Computed values

1. monoclinic In₃Sc₂BN₆ [Cm, #8]: DFT (PBE) crystal density 5.317 g/cm^3, average nearest-neighbour interatomic distance 1.951 Å, a-axis length 12.27 Å, b lattice parameter 3.515 Å, cell parameter along the c axis 7.810 Å, β (conventional cell) 101.1 °
2. cubic Ti₃HfSe₈ [P4̄3m, #215]: DFT (r2SCAN) crystal density 6.058 g/cm^3, average nearest-neighbour interatomic distance 2.625 Å, a-axis length 6.394 Å, average Ti-site bond length (8 nearest neighbors) 2.752 Å
3. orthorhombic Sn₂LaKO₆ [Amm2, #38]: DFT (PBE) crystal density 6.118 g/cm^3, average nearest-neighbour interatomic distance 2.210 Å, a-axis length 8.267 Å, b lattice parameter 5.795 Å, cell parameter along the c axis 5.795 Å, average Sn-site bond length (6 nearest neighbors) 2.071 Å
4. ZrHfO4 [P-4m2]: DFT (r2SCAN) crystal density 8.306 g/cm^3, average nearest-neighbour interatomic distance 2.064 Å, a-axis length 3.582 Å, cell parameter along the c axis 5.200 Å, average Hf-site bond length (4 nearest neighbors) 2.057 Å
5. cubic TcN [Pm3̄m, #221]: DFT (PBE) crystal density 8.509 g/cm^3, average nearest-neighbour interatomic distance 2.016 Å, a-axis length 4.031 Å, minimum nearest-neighbour distance for Tc 2.016 Å
6. B2 TiRu [Pm-3m]: DFT (PBE) crystal density 8.468 g/cm^3, average nearest-neighbour interatomic distance 2.667 Å, a-axis length 3.080 Å, average Ti-site bond length (8 nearest neighbors) 2.667 Å; vs experiment: a = 3.067 Å (B2)
7. tetragonal TiYRbO₄ [I4mm, #107]: DFT (PBEsol) crystal density 4.366 g/cm^3, average nearest-neighbour interatomic distance 2.140 Å, a-axis length 3.563 Å, cell parameter along the c axis 17.16 Å, average Y-site bond length (8 nearest neighbors) 2.465 Å
8. monoclinic Sb₄S₃Te₃ [Cm, #8]: PBE+D3(BJ) crystal density 5.796 g/cm^3, average nearest-neighbour interatomic distance 2.762 Å, a-axis length 19.72 Å, b lattice parameter 4.084 Å, cell parameter along the c axis 6.970 Å, β (conventional cell) 99.58 °
9. orthorhombic Ge₃SiO₈ [Cmmm, #65]: DFT (PBEsol) crystal density 5.740 g/cm^3, average nearest-neighbour interatomic distance 1.833 Å, a-axis length 6.162 Å, b lattice parameter 6.185 Å, cell parameter along the c axis 5.677 Å, average Ge-site bond length (6 nearest neighbors) 1.890 Å
10. Zn2HfSiO6 [R3]: DFT (PBEsol) crystal density 7.106 g/cm^3, average nearest-neighbour interatomic distance 1.873 Å, a-axis length 5.091 Å, cell parameter along the c axis 13.53 Å, average Hf-site bond length (6 nearest neighbors) 2.081 Å
11. hexagonal PdFe₃ [P6̄m2, #187]: DFT (PBEsol) (remark: doubtful) crystal density 9.656 g/cm^3, average nearest-neighbour interatomic distance 2.467 Å, a-axis length 2.576 Å, cell parameter along the c axis 8.196 Å, average Fe-site bond length (12 nearest neighbors) 2.538 Å
12. CTe3Se [Cm]: rev-vdW-DF2 crystal density 6.144 g/cm^3, average nearest-neighbour interatomic distance 2.423 Å, a-axis length 13.58 Å, b lattice parameter 3.581 Å, cell parameter along the c axis 11.01 Å, β (conventional cell) 107.0 °
13. tetragonal ZnGeAs₂ [P4̄m2, #115]: DFT (PBE) crystal density 5.074 g/cm^3, average nearest-neighbour interatomic distance 2.470 Å, a-axis length 4.048 Å, cell parameter along the c axis 5.750 Å, minimum nearest-neighbour distance for Zn 2.458 Å; vs experiment: ZnGeAs2 (chalcopyrite, I-42d): density = 5.32 g/cm³
14. Ga2TaNbN4 [P-6m2], P-6m2 order with 20% unlike pairs: DFT (PBE) crystal density 9.283 g/cm^3, average nearest-neighbour interatomic distance 2.170 Å, a-axis length 2.994 Å, cell parameter along the c axis 21.63 Å
15. tetragonal La₂CsCAs [P4mm, #99]: DFT (PBEsol) crystal density 4.481 g/cm^3, average nearest-neighbour interatomic distance 2.833 Å, a-axis length 5.038 Å, cell parameter along the c axis 7.267 Å, average La-site bond length (2 nearest neighbors) 2.554 Å
16. rhombohedral KIO3 [R3m], started as R3: DFT (r2SCAN) crystal density 4.028 g/cm^3, a-axis length 6.233 Å; vs experiment: KIO3 (P1): density = 3930 kg/m³ (305 K)